Computed values

When Au$_2$SrZn$_2$(100) surface [I4/mmm, no. 139] (6.3 Å thick film) is calculated with optB86b-vdW (remark: doubtful: it includes the strain energy of another functional's geometry), the surface energy per unit area is 0.96 J m-2.

We ran HSE12s on C$_2$TiZr$_2$ [C2/m, no. 12] and found that its theoretical band gap is 0.00 eV.

We ran GGA-PBEsol on CuMgP(10-10) surface [P-62m, no. 189] (10.9 Å thick film) and found that its DOS near E$_F$ (about ±0.2 eV) is 0.114 states/eV per atom.

We ran GGA-PBEsol on Va$_{\mathrm{N}}^{0}$ in HfMoN [P3m1, no. 156] (supercell size: 27 atoms) and found that its DOS near E$_F$ (about ±0.4 eV) is 0.430 states/eV per atom.

When GdZnPO [R-3m] is calculated with HSE, the maximum local spin moment is 6.850 Bohr magnetons.

We ran r²SCAN+SOC on Ag$_3$AuY$_2$(110) surface [P4mm, no. 99] (7.8 Å thick film) and found that its theoretical band gap is 0.00 eV.

When FeNbO$_6$Ta [Cm, no. 8] is calculated with LDA, the maximum local spin moment is 3.582 Bohr magnetons.

We ran GGA-PBEsol on AlFeIrNb(110) surface [F-43m, no. 216] (6.4 Å thick film) (remark: doubtful) and found that its DOS near E$_F$ (about ±0.2 eV) is 0.750 states/eV per atom, its spin polarization near the Fermi level is -14.34 % and its maximum local spin moment is 1.583 Bohr magnetons.